Compound & Case & Method & Remark & Result \\
\hline
monoclinic Ga$_2$O$_3$ & pair made of Sn at the Ga position and N at the O position ($\mathrm{Sn_{Ga}}$–$\mathrm{N_{O}}$), charge +1, spin 1/2, on the Ga site with 6 O at a mean 2.00 Å and the O site with 3 Ga at a mean 1.87 Å, about Cs symmetry & DD-PBE0 on HSE06 geometries & - & spin population summed over all Ga atoms -0.01 electrons; spin population summed over all N atoms 0.88 electrons; spin population summed over all O atoms 0.13 electrons; spin population summed over all Sn atoms 0.00 electrons \\
Ge(001) surface with a 2×1 surface unit cell and H termination & reaction GeH4(g) + H* → GeH3* + H2(g) (exchange with a surface group; the molecule's Ge atom gives one of its own H atoms to the leaving group, and takes the surface's) at a surface Sn atom next to Ge, 2.56 nm² cell & HSE06-D3(BJ)//r²SCAN+rVV10 & not checked against measurements; the path's product lies well above the lowest & activation energy of the reverse reaction starting from the adsorbed products 1.38 eV \\